DFT results

r2SCAN run on Ta3Mn3C (I41md) finished: magnetization M = 0.3 μ_B/atom
r2SCAN run on Cu3PdO4 (P2/m) finished: magnetization M = 0.1 μ_B/atom
r2SCAN run on Li3TiCl6 (P2/m) finished: magnetization M = 0.0 μ_B/atom
r2SCAN+rVV10 run on K2Na2O(O2) (Immm) finished: magnetization M = 0.0 μ_B/atom
r2SCAN run on Lu2BiZrO4 (P4/mmm) finished: magnetization M = 0.0 μ_B/atom
r2SCAN+rVV10 run on Sc2ZrAs2Se2 (P21/m) finished: magnetization M = 0.0 μ_B/atom
r2SCAN run on MnFePt2 (P4/mmm) finished: magnetization M = 0.0 μ_B/atom
PBEsol run on Tl2AgBSe4 (Pc) finished: magnetization M = 0.0 μ_B/atom
r2SCAN run on Na3Mn2O5 (P-1) finished: magnetization M = 0.0 μ_B/atom
r2SCAN run on calcite-type InBO3 (R-3c) finished: magnetization M = 0.0 μ_B/atom
r2SCAN run on BiBO3 (Cc) finished: magnetization M = 0.0 μ_B/atom
PBE run on K2PdCl6 (P21/c) finished: magnetization M = 0.0 μ_B/atom
r2SCAN run on LiAcSb2 (P4/nmm) finished: magnetization M = 0.0 μ_B/atom
r2SCAN run on K2Zn2Te3 (Amm2) finished: magnetization M = 0.0 μ_B/atom
r2SCAN run on Mn5Fe4Co6Si5 (I-4) finished: magnetization M = 1.1 μ_B/atom
r2SCAN+rVV10 run on TlHgSbTe3 (Cmc21) finished: magnetization M = 0.0 μ_B/atom
r2SCAN+D4 run on (P4S3)(NH3) (P21/m) finished: magnetization M = 0.0 μ_B/atom
r2SCAN run on Sr2EuSnS4 (P2/m) finished: magnetization M = 0.9 μ_B/atom
PBE run on CaTm2O4 (Fd-3m) (remark: 4f moments left out) finished: magnetization M = 0.0 μ_B/atom
r2SCAN run on Gd3TlN (Pm-3m) finished: magnetization M = 4.4 μ_B/atom
r2SCAN run on GdBeGa (P63/mmc) finished: magnetization M = 2.5 μ_B/atom
r2SCAN run on Li5V3Te7O30 (P1) (remark: the magnetic order is undecided) finished: magnetization M = 0.0 μ_B/atom
r2SCAN run on Ca3MnSnTe2 (P4/nmm) finished: magnetization M = 0.0 μ_B/atom
r2SCAN run on Cs2AgCuF6 (Fm-3m) finished: magnetization M = 0.0 μ_B/atom
r2SCAN+U run on LiRuWO6 (P-421m) finished: magnetization M = 0.0 μ_B/atom
r2SCANh run on SrAcCuH6 (C2) finished: magnetization M = 0.0 μ_B/atom
r2SCAN run on FeNiP (Pnma) finished: magnetization M = 0.0 μ_B/atom
r2SCAN run on Li2MgZn2 (P41212) finished: magnetization M = 0.0 μ_B/atom
PBEsol run on Ba2SrTaO6 (P1) finished: magnetization M = 0.0 μ_B/atom
r2SCAN+rVV10 run on Ni2TlAs2 (I4/mmm) finished: magnetization M = 0.0 μ_B/atom
r2SCAN+rVV10 run on ordered Ba0.5Sr0.5S (P4/nmm) finished: magnetization M = 0.0 μ_B/atom
r2SCAN run on Ba2Zr3O8 (C2/m) finished: magnetization M = 0.0 μ_B/atom